Simulation summary

| Formula | Symmetry | System | Functional | Remark | Result |
|---|---|---|---|---|---|
| monoclinic HfO2 | P21/c | N on O's site next to interstitial F, charge -1, spin 1/2, on the O site with 3 Hf at a mean 2.08 Å, about C1 symmetry | PBEsol on HSE06 geometries | this charge is never the stable one | net spin on all the F atoms 0.10 electrons; net spin on all the Hf atoms 0.02 electrons; net spin on all the N atoms 0.72 electrons; net spin on all the O atoms 0.16 electrons |
| quartz (SiO2) | P3221, trigonal | F–F complex (F_O–F_O), charge -1, spin 1/2, about C1 symmetry | r2SCAN on HSE06 geometries | this charge is never the stable one | net spin on all the F atoms 0.03 electrons; net spin on all the O atoms 0.28 electrons; net spin on all the Si atoms 0.69 electrons |
| β-Ga2O3 | C2/m | F on O's site next to a vacancy of Ga, charge -1, spin 1/2, on the Ga site with 4 O at a mean 1.84 Å and the O site with 3 Ga at a mean 1.91 Å, about Cs symmetry | DD-PBE0 on HSE06 geometries | - | net spin on all the F atoms 0.00 electrons; net spin on all the Ga atoms -0.02 electrons; net spin on all the O atoms 1.02 electrons |